a-Se0.37Sb0.33Ge0.3 by r2SCAN with HSE06's shift (remark: a learned potential made the glass; this method failed a lab check: Tauc gap, between like materials) => computed Tauc gap 0.427 eV
a-Se0.45Ge0.42As0.13 by r2SCAN+rVV10 (remark: a learned potential made the glass) => density 4.699 g/cm³, Young's modulus 29.5 GPa, mean coordination 2.97, mean bond length 2.454 Å, formation energy -0.0977 eV/atom
a-Ge0.39Se0.27S0.22Sb0.12 by r2SCAN with HSE06's shift (remark: a learned potential made the glass; this method failed a lab check: Tauc gap, between like materials) => computed Tauc gap 0.772 eV
a-Te0.65S0.3Ge0.05 by r2SCAN with HSE06's shift (remark: a learned potential made the glass) => refractive index at 1550 nm 4.049
amorphous aluminum lanthanum oxynitride (La/(Al+La) = 0.33, N/(N+O) = 0.43) by r2SCAN (remark: a learned potential made the glass) => static dielectric constant 17.2
a-In0.32Zn0.3Zr0.23Hf0.15O1.54 by r2SCAN+rVV10 (remark: a learned potential made the glass) => density 6.718 g/cm³, Young's modulus 117 GPa, mean coordination of the cations 5.54, mean bond length 2.101 Å, formation energy -2.57 eV/atom
a-Zr0.69Co0.22B0.09 by r2SCAN (remark: a learned potential made the glass) => density 6.823 g/cm³, mean coordination 12.0, mean bond length 2.967 Å, formation energy -0.0805 eV/atom
a-Te0.62Si0.38 by r2SCAN+rVV10 (remark: a learned potential made the glass) => density 4.278 g/cm³, Young's modulus 18.6 GPa, mean coordination 2.77, mean bond length 2.519 Å, formation energy 0.0179 eV/atom
amorphous boron magnesium silicon oxynitride (Mg/(B+Mg+Si) = 0.27, Si/(B+Mg+Si) = 0.24, N/(N+O) = 0.2) by r2SCAN with HSE06's shift (remark: a learned potential made the glass) => computed Tauc gap 5.83 eV, refractive index at 633 nm 1.600
a-Se0.59Si0.24Ga0.17 by r2SCAN with HSE06's shift (remark: a learned potential made the glass) => refractive index at 1550 nm 2.418
amorphous As24Ge11.5Te64.5 by HSE06 (remark: a learned potential made the glass) => computed gap without tail states 1.30 eV
amorphous Hf77Al23 oxynitride with 17% N by r2SCAN with HSE06's shift (remark: a learned potential made the glass) => computed Tauc gap 4.09 eV, refractive index at 633 nm 2.158
a-In0.38Ga0.34Zn0.28Ox by r2SCAN+rVV10 (remark: a learned potential made the glass) => density 6.036 g/cm³, Young's modulus 107 GPa, mean coordination of the cations 4.83, mean bond length 2.031 Å, formation energy -1.80 eV/atom
a-Te0.39Ge0.38Se0.23 by r2SCAN with HSE06's shift (remark: a learned potential made the glass) => refractive index at 1550 nm 3.754
a-Al0.32Si0.3B0.22Ba0.16O1.57 by r2SCAN+rVV10 (remark: a learned potential made the glass) => density 3.032 g/cm³, Young's modulus 56.5 GPa, mean coordination of the cations 4.44, mean bond length 1.968 Å, formation energy -3.05 eV/atom
a-Ge0.39Ta0.26Te0.35O2.13 by r2SCAN+rVV10 (remark: a learned potential made the glass) => density 5.475 g/cm³, Young's modulus 60.6 GPa, mean coordination of the cations 4.50, mean bond length 1.881 Å, formation energy -1.87 eV/atom
a-Si0.54Mg0.29La0.11K0.06O1.56 by r2SCAN (remark: a learned potential made the glass) => static dielectric constant 7.41
amorphous In43Zn30Sn14Ga13 oxide by r2SCAN (remark: a learned potential made the glass) => static dielectric constant 14.4
amorphous Al53Si47 oxide by r2SCAN (remark: a learned potential made the glass) => static dielectric constant 6.16
amorphous lanthanum silicon hafnium oxynitride (Si/(La+Si+Hf) = 0.2, Hf/(La+Si+Hf) = 0.16, N/(N+O) = 0.31) by r2SCAN (remark: a learned potential made the glass) => static dielectric constant 23.5
amorphous Hf80Al20 oxynitride with 48% N by r2SCAN (remark: a learned potential made the glass) => static dielectric constant 22.4
a-Y0.45Zr0.34Ta0.21O1.88 by r2SCAN+rVV10 (remark: a learned potential made the glass) => density 6.145 g/cm³, Young's modulus 127 GPa, mean coordination of the cations 6.53, mean bond length 2.192 Å, formation energy -3.64 eV/atom
amorphous Zr67Ta33 oxide by r2SCAN with HSE06's shift (remark: a learned potential made the glass) => computed Tauc gap 4.80 eV, refractive index at 633 nm 2.192
a-Zr0.63Mo0.22N0.1B0.05 by r2SCAN (remark: a learned potential made the glass) => density 7.075 g/cm³, mean coordination 11.8, mean bond length 3.003 Å, formation energy -0.253 eV/atom
amorphous silicon zirconium aluminum oxynitride (Zr/(Si+Zr+Al) = 0.24, Al/(Si+Zr+Al) = 0.2, N/(N+O) = 0.1) by r2SCAN (remark: a learned potential made the glass) => static dielectric constant 7.76
a-Ge0.89Zn0.11O1.89 by r2SCAN (remark: a learned potential made the glass) => static dielectric constant 6.50
a-Si0.74Sr0.26O1.74 by r2SCAN with HSE06's shift (remark: a learned potential made the glass) => computed Tauc gap 6.48 eV, refractive index at 633 nm 1.561
a-InSnGaOx (In:Sn:Ga = 85:9:6) by r2SCAN+rVV10 (remark: a learned potential made the glass) => density 6.774 g/cm³, Young's modulus 109 GPa, mean coordination of the cations 5.65, mean bond length 2.140 Å, formation energy -1.79 eV/atom
a-Te0.3Sb0.28Ge0.22Si0.2 by r2SCAN with HSE06's shift (remark: a learned potential made the glass; this method failed a lab check: Tauc gap, between like materials) => computed Tauc gap 0.553 eV
amorphous Sb25Ga24Te51 by r2SCAN with HSE06's shift (remark: a learned potential made the glass; this method failed a lab check: Tauc gap, between like materials) => computed Tauc gap 0.596 eV
amorphous Hf75Si25 oxide by r2SCAN (remark: a learned potential made the glass) => static dielectric constant 13.8
a-Zr0.29Bi0.21Pb0.19Te0.31O1.71 by r2SCAN+rVV10 (remark: a learned potential made the glass) => density 6.520 g/cm³, Young's modulus 51.9 GPa, mean coordination of the cations 5.19, mean bond length 2.186 Å, formation energy -2.00 eV/atom